Calculations on a free-standing (010) slab of nonpolar orthorhombic (Pbcn) HfO2 with 2 cation layers (indexed with a = 4.9 Å, b = 5.7 Å, c = 5.2 Å, no adsorbates) with r2SCAN+rVV10 (remark: not checked against measurements) yield an effective coordination number in cation layer 1 (counted from the surface, mean of both faces) of 4.6. Calculations on an unsupported 6-cation-layer (011) slab cleaved from ferroelectric o-ZrO2 (Pca21) (polar c axis, F⁻ adsorption on the positive face and F-for-O substitution on the negative face, 1 of each per 38 Å² surface cell) with r2SCAN+rVV10 (remark: not checked against measurements) yield an effective coordination number in cation layer 1 (counted from the polarization's positive face) of 5.5, an effective coordination number in cation layer 2 (counted from the polarization's positive face) of 6.5, an effective coordination number in cation layer 3 (counted from the polarization's positive face) of 6.8, an effective coordination number in cation layer 4 (counted from the polarization's positive face) of 6.6, an effective coordination number in cation layer 5 (counted from the polarization's positive face) of 6.8 and an effective coordination number in cation layer 6 (counted from the polarization's positive face) of 5.2.